Simulation summary

TaN (tantalum(III) nitride) in P-6m2, migration of the iodine interstitial, I replacing N at rest, the N atom expelled, fastest in-plane direction of (001), under 1 bar of I2 gas, ideal dilute solution, no compound phase by r2SCAN + harmonic transition-state theory (remark: not checked against measurements; the small cell strains the interstitial, raising its energy; the small cell strains the saddle, raising its energy; one saddle of the network is mostly a move of host atoms, with an assumed prefactor; a lower path may have been missed) → common logarithm of the permeability coefficient in atoms per metre per second at 100 °C -280.1, common logarithm of the permeability coefficient in atoms per metre per second at 400 °C -147.7, common logarithm of the permeability coefficient in atoms per metre per second at 800 °C -86.3
free-standing (111) slab of polar orthorhombic (Pca21) HfO<sub>2</sub> with 10 cation layers, P<sub>s</sub> along c, 1 × (OH⁻ on the + face, H⁺ on the − face) adsorbed per cell of area 45 Å² by r2SCAN+rVV10 (remark: not checked against measurements; sensitive to the arrangement of H; the k-mesh can miss a band edge) → ionization energy (IE) of the surface toward which the polarization points 6.52 eV, ionization energy (IE) at the face with negative polarization charge 5.68 eV, EA (positive polar face) 2.40 eV, E<sub>ea</sub> (negatively polarised face) 1.56 eV, calculated electronic band gap (counting any surface states) 4.12 eV
hexagonal La<sub>2</sub>O<sub>3</sub> in P-3m1, trigonal, O self-interstitial complexed with interstitial H, charge -1, at a 6-fold site of O, C2h symmetry, local vibrational mode: the 4th highest of 5 by r2SCAN (remark: the structure may be metastable in r2SCAN) → normalized kinetic energy distribution (KED) weight in the mode for a neighboring O atom 1.17 Å away from the defect's H 0.50, KE(defect O)/KE(mode) 0.49, tilt of the defect O atom's oscillation direction away from the c-axis 77 °
amorphous In-Zn-O with In:Zn = 1:2, O atom (of a hydroxyl; neighbours Zn at 2.02 Å (which has 4 O), In at 2.15 Å (6 O), In at 2.26 Å (6 O); H at 1.003 Å; 1.0 Å from the defect) at interstitial H (charge +1; as a hydroxyl; nearest metals Zn at 2.2 Å, Zn at 2.5 Å, In at 2.6 Å, In at 2.6 Å and In at 2.8 Å) by HSE06 ΔSCF on r2SCAN geometries (remark: a learned potential made the glass; without the cell's charged background, about 0.2 eV higher per unit of positive charge) → O 1s chemical shift in binding energy, referenced to the average of all O sites in the defect-free film 1.22 eV
Ge- and Ce-codoped o-ZrO<sub>2</sub> (Pca2₁), Ge at 3.12% and Ce at 3.12% of the cation sublattice, stress-free cell, one SQS of composition Zr<sub>30</sub>GeCeO<sub>64</sub>, uniform +P to -P reversal, polar ↔ spacer layers by HSE06 on r2SCAN+rVV10 geometries → calculated electronic band gap (at the transition state) 4.13 eV
Ge-I, substitutional S, charge state +2 by r2SCAN → S-Ge bond length (4 nearest Ge atoms) 2.54 angstrom, S–Ge bond-stretching stiffness for each of the 4 Ge atoms closest to S 1.1 eV/Å²
amorphous Ga-Zn-O with Ga:Zn = 1:1, O atom (neighbours Ga at 1.94 Å (which has 4 O), Zn at 2.05 Å (4 O), Zn at 2.09 Å (5 O), Zn at 2.10 Å (5 O)), pristine, quenched model 1, 1 eV broadening, energies calibrated against the measured ZnO peak by r2SCAN with a full core hole (remark: not checked against measurements; a learned potential made the glass) → oxygen K-edge photoabsorption cross section at peak 1 of 4 1.10 Mb, σ<sub>abs</sub> at O K-edge peak 2 of 4 0.80 Mb, peak absorption cross section σ<sub>peak</sub> at the oxygen K edge (3rd peak out of 4) 0.56 Mb, O K-edge XAS peak cross-section (peak 4 of 4) 0.50 Mb
the reaction Sc(N(CH3)2)3(g) + 1/3 Si3H8(g) → ScSi(s) + 3 CH3NCH2(g) + 17/6 H2(g) by CCSD(T) with measured sublimation enthalpies and rev-vdW-DF2's formation energy of the solid → ΔH_298K for the reaction 2.11 eV
a-SiO<sub>2</sub> (free OH areal density 1.4 nm⁻²), one impact of a neutral 25 eV Kr atom, perpendicular impact, aimed 0.34 Å laterally from an O atom lying 0.6 Å beneath the top and 1.46 Å from a Si atom 1.2 Å beneath the top, 0 K slab by RPBE on r2SCAN geometries (remark: not checked against measurements; a longer run might end differently; one trajectory, not a mean; a learned potential made the glass; too near zero to tell its sign) → residual energy change of the relaxed slab with the Kr and everything it emitted, at rest, versus the pristine slab and the isolated projectile 0.08 eV
amorphous SiO2 between W(110) electrodes with 1.8 more O per nm², O atom (bonded to 1 Si at 1.60 Å and 1 La at 2.20 Å with an angle of 137°; bonded to the added La; 4.5 Å into the amorphous SiO2 from the electrode's outer plane) at La on Si's site (3.0 Å into the amorphous SiO2 from the electrode's outer plane) in a stack by r2SCAN (remark: one small model of the interface; the stack has a lower, rebuilt form; includes a wider rearrangement of the stack; atoms move off their sites) → ground-state net Bader charge on the oxygen atom -1.53 e, increase in electron population on the core-hole atom from states within about 1 eV of the Fermi energy 0.00
the reaction Cu(hfac)2* → Cu(CF3C(O)CC(CF3)O)(hfac)* + H* on Al-terminated θ-CuAl2(001) precovered with 2.7 C2H5 per nm², 1.83 nm² cell, hfac: hexafluoroacetylacetonate by harmonic transition-state theory on optB88-vdW//rev-vdW-DF2 (remark: the same calculation in rev-vdW-DF2 missed its lab check on clean surfaces' barriers; the surface itself rearranges; a lower path, on which other bonds change too, may exist; may be too fast, as any rise to the separated fragments isn't counted; further bonds break past the saddle) → log10 of the probability of reaction per impinging gas molecule at 300 °C, provided the layer does not block it 0.0
cubic diamond (C), C self-interstitial complexed with substitutional As, charge 0, spin 1/2, about Cs symmetry, nucleus: C with 4 C at 1.45 to 1.59 Å, 2.27 Å from the atom with the most spin, mean of 2 alike by DD-PBE0 on HSE06 geometries (remark: its atoms moved far from the named sites) → A<sub>iso</sub>(¹³C) 29.9 MHz, axial component b of the carbon-13 hyperfine tensor (A∥ = a + 2b) 3.46 MHz, ∫(ρ↑ − ρ↓) dV over the atom's Voronoi cell 0.028 electrons
Al1 Os1 in Pm-3m, cubic, Ir-on-Os substitution by r2SCAN (remark: not checked against measurements) → dissolution energy of Ir with elemental bulk Ir and Os as reference states -1.34 eV
gaseous Zr(NH2)2, name: diamidozirconium by G0W0@ωB97X-D3(BJ)//ωB97X-D3(BJ) (remark: not checked against measurements; a ground state's spin is unsure; spin-contaminated) → IE of occupied level 1, numbered from the top with degenerate levels merged 6.0 eV, IE of occupied level 2, numbered from the top with degenerate levels merged 6.0 eV, IE of occupied level 3, numbered from the top with degenerate levels merged 9.6 eV, IE of occupied level 4, numbered from the top with degenerate levels merged 10.0 eV, IE of occupied level 5, numbered from the top with degenerate levels merged 12.5 eV, IE of occupied level 6, numbered from the top with degenerate levels merged 13.1 eV
the reaction RhCl(PF3)2* → Rh(PF3)2* + Cl* on Rh(211) precovered with 7.9 O per nm², 1.78 nm² cell by rev-vdW-DF2 (remark: this method missed its lab check on clean surfaces' barriers; the barrier may be far too high, as the path may not begin at the reactant's lowest pose; the saddle has no imaginary mode on a rigid slab; the layer rearranges into a higher form than its reference, and a lower one may exist; the clean surface's value is doubtful) → transition-state energy relative to that on the clean surface, both referenced to the gas phase 2.12 eV
gaseous SbH2(OtBu), name: (tert-butoxo)dihydridoantimony by binary-encounter-Bethe (BEB) theory on G0W0 levels//ωB97X-D3(BJ) (remark: not checked against measurements) → ⟨σ<sub>ion</sub> v⟩ for Maxwellian electrons at kT_e = 2 eV 4.7e-16 m³/s, ⟨σ<sub>ion</sub> v⟩ for Maxwellian electrons at kT_e = 3 eV 3.9e-15 m³/s, ⟨σ<sub>ion</sub> v⟩ for Maxwellian electrons at kT_e = 5 eV 2.6e-14 m³/s, ⟨σ<sub>ion</sub> v⟩ for Maxwellian electrons at kT_e = 10 eV 1.3e-13 m³/s
Ge vacancy near the interface of coherently strained Ge on Si(001), site with 4 bonded Ge neighbours, 2.2 Å into Ge from interface 1 by HSE06 (remark: one site in one model; this method missed its lab check) → charge transition level above the Ge VBM for 0 → -1, at the fixed geometry of the initial charge state 0.15 eV, Franck-Condon shift in the final state of the 0 → -1 charge transition 0.11 eV, charge transition level above the Ge VBM for -1 → 0, at the fixed geometry of the initial charge state -0.07 eV, Franck-Condon shift in the final state of the -1 → 0 charge transition 0.11 eV, ΔQ = (Σ m<sub>i</sub> ΔR_i²)^½ between charge states 0 and -1 2.8 amu^½ Å
Langmuir–Hinshelwood step ZrCpCl3* + AlI<sub>3</sub>* → ZrCpCl2* + AlClI<sub>3</sub>* on D0_23-type ZrAl<sub>3</sub>(110) with Al termination by RPBE//rev-vdW-DF2 (remark: this method puts whole depositions too far uphill) → ΔE<sub>rxn</sub> (species adsorbed separately) 0.28 eV
monoclinic ZrO2 in P21/c, Be on Zr's site, net spin 0 μB at charge 0 and 1 μB at charge -1, in a metastable form at charge 0 by HISS (remark: it has rearranged away from the named sites; the same atoms are lower as another defect; a lower electronic state was found; one charge is never the lowest (negative U); the host also self-traps holes; from an extrapolated curve; such barriers missed their lab check, and real ones can be far lower) → non-radiative hole-capture barrier by Marcus theory, starting from charge state -1 0.28 eV
amorphous In-Ga-O with In:Ga = 1:5, Ga atom (with a share of the trapped electrons; neighbours O at 1.86, 1.88 and 1.92 Å; nearest metal Ga at 2.59 Å; 1.59 Å from the defect) at an O vacancy (charge 0; the missing O was bonded to 3 Ga; nearest metals Ga at 1.4 Å, Ga at 1.6 Å, Ga at 2.8 Å, Ga at 3.2 Å and Ga at 3.4 Å) by r2SCAN (remark: a learned potential made the glass) → n<sub>s</sub>(defect) − n<sub>s</sub>(no defect) within the same atom's sphere 0.07
pristine Pt(111), Cl atom (in AlCl2; bonded to Al) of the adsorbed product of the step AlCl3 → AlCl2* + Cl*, 0.94 nm⁻² coverage by RPBE ΔSCF on r2SCAN+rVV10 geometries (remark: not checked against measurements; the program warned about the relaxation's electronic state; the product may have lower forms) → Cl 2p3/2 BE shift (after adding the work function of the surface without adsorbates, reference: Cl attached to Al in AlCl<sub>3</sub> vapor) -2.54 eV
perovskite BaZrO3 with 1 Ta for Zr and 1 N for O in 8 formula units, lowest arrangement found, stress-free, space group P4, pseudocubic axes a ≤ b ≤ c by r2SCAN+rVV10 (remark: this method missed its lab check; its symmetry isn't settled) → ω<sub>soft</sub> (E ∥ a) 115 1/cm, soft-mode wavenumber along b 115 1/cm, soft-mode wavenumber along c 117 1/cm, relative contribution of the soft mode to the lattice dielectric constant along a 0.40, soft-mode fraction of the ionic dielectric constant along b 0.40, fractional soft-mode contribution to ε<sub>ion</sub> along c 0.38
gas-phase oxidative addition of CH<sub>3</sub>OH at Ir(C<sub>2</sub>H<sub>4</sub>)(acac) to form IrH(C<sub>2</sub>H<sub>4</sub>)(CH<sub>3</sub>O)(acac), acac: acetylacetonate by PBE0-D3(BJ)//ωB97X-D3(BJ) (remark: the same calculation in ωB97M-V missed its lab check on activation energies) → ΔH‡(298 K) relative to separated reactants on the singlet surface -55.9 kJ mol⁻¹
clean Si(111)-2×2 with adatoms, reaction Ga(C2H5)3(g) → Ga(C2H5)2* + C2H5* (dissociative adsorption; Ga(C2H5)2 goes to the Si rest atom and C2H5 to the Si adatom) at an adatom and the nearest rest atom (bare Si and bare Si), 1.54 nm² cell by HSE06-D3(BJ)//r2SCAN+rVV10 (remark: r2SCAN+rVV10 missed its lab check on barriers) → activation barrier from the adsorbed state 0.21 eV, transition-state energy relative to the separated reactants -1.29 eV, reverse activation energy 1.81 eV
a shorted capacitor of wurtzite Al0.67Sc0.33N (0001) between Mo(110) electrodes, 8 cation planes thick, ordered alloy with zigzag chains of the rarer cation, bcc Mo strained to fit the film, abrupt single-domain model, with 1/3 H added for each outermost cation at its top interface, polarized toward the top interface by r2SCAN+rVV10 (remark: not checked against measurements; includes any change in the interface's reconstruction) → interface hydrogenation energy with respect to the stoichiometric interface and H<sub>2</sub> at 0 K, with no corrections applied -0.60 eV per H added
2H-MoS2 in P63/mmc, C on S's site next to Re on Mo's site, 2H polytype, at the measured lattice, charge 0, Cs symmetry, local vibrational mode: the 2nd highest of 3 by r2SCAN → harmonic vibrational frequency shift on substituting ¹³C for the defect's ¹²C -22.0 1/cm
cubic Sc<sub>2</sub>O<sub>3</sub> in Ia-3, cubic, Ag-on-Sc substitution, lattice site of multiplicity 8 and Wyckoff letter a, bonded to 6 O, bond lengths averaging 2.12 Å by r2SCAN (remark: the spin is unsure) → N<sub>unpaired</sub> (q = +2) 0.0, N<sub>unpaired</sub> (q = +1) 1, N<sub>unpaired</sub> (q = -1) 1, N<sub>unpaired</sub> (q = -2) 0.0, on-site magnetic moment of Ag in the +1 charge state, integrated over the PAW sphere 0.29 μB, on-site magnetic moment of Ag in the -1 charge state, integrated over the PAW sphere 0.46 μB
Ge-Ge bond oxidation by aqueous H<sub>2</sub>O<sub>2</sub> in wet etching of germanium (modeled as a GeH<sub>2</sub>(GeH<sub>3</sub>)-GeH<sub>3</sub> cluster), extra explicit H2O: 3, etchant: 1 mol/L, mechanism: one-step oxidation by PBE0-D3(BJ)/SMD//B3LYP-D4 (remark: this method missed its lab check; another saddle is lower in this method; ωB97M-V's barriers for Ge and SiGe are far above those from measured etch rates) → ΔG‡ at 25 °C (maximum rise in G from the reactants or any prior minimum) 167.7 kJ mol⁻¹, decadic logarithm of the Eyring–Polanyi rate per bond in s⁻¹ at 25 °C with etchant at 1 mol dm⁻³ -16.6
S/ZrN(100) with 14.3 S atoms nm⁻² adsorbed on the originally clean surface, reaction S(g) → S(surface), 0.84 nm² surface cell by RPBE//r2SCAN+rVV10 (remark: not checked against measurements; a rebuilt layer, which a real surface needn't reach; its electronic state is in doubt; the slab may be too thin) → coverage-averaged reaction energy, 0 → this coverage -3.56 eV
wurtzite GaN in P63mc, Sc on Ga's site next to interstitial N, charge 0, C1 but nearly Cs symmetry, local vibrational mode: the 2nd highest of 3, an asymmetric Ga-N-Sc stretch by r2SCAN → isotopic shift in harmonic frequency on replacing the defect's ¹⁴N with ¹⁵N -17.1 1/cm, ¹⁴N → ¹⁵N isotope shift of the harmonic frequency for an N atom 1.34 Å from the defect N atom -4.2 1/cm
loss of one CH<sub>3</sub>CH(CH<sub>3</sub>)O ligand from adsorbed Ti(CH<sub>3</sub>CH(CH<sub>3</sub>)O)4 to give adsorbed Ti(CH<sub>3</sub>CH(CH<sub>3</sub>)O)3 and adsorbed CH<sub>3</sub>CH(CH<sub>3</sub>)O on Si-terminated TiSi<sub>2</sub>(111) in the C54 structure, carrying 13.2 H per nm², surface cell area 1.82 nm² by harmonic transition-state theory on optB88-vdW//rev-vdW-DF2 (remark: the same calculation in rev-vdW-DF2 missed its lab check on clean surfaces' barriers; the surface itself rearranges; the layer has a lower arrangement that the search missed; the saddle has no imaginary mode on a rigid slab; the search may have missed a lower arrangement of the layer; may include a further rebuilding of the surface; may be too fast, as any rise to the separated fragments isn't counted) → log10(k<sub>f</sub>/s⁻¹) at 200 °C -0.9, log10(k<sub>f</sub>/s⁻¹) at 300 °C 1.6, log10(k<sub>f</sub>/s⁻¹) at 400 °C 3.3
amorphous Ga-Zn-O with Ga:Zn = 2:1, O atom (bonded to 2 Ga and 1 Zn; 3.97 Å from the defect) at an O vacancy with one H 2.5 Å away (charge -1; as H on metal; the missing O was bonded to 2 Ga and 2 Zn; the metals nearest to the vacant site are Zn at 1.6 Å, Ga at 2.1 Å, Ga at 2.2 Å, Zn at 2.4 Å and Ga at 3.6 Å) by HSE06 on r2SCAN geometries (remark: such values missed their lab check; a learned potential made the glass; metals trap two of the electrons) → C_Q(¹⁷O) -4.57 MHz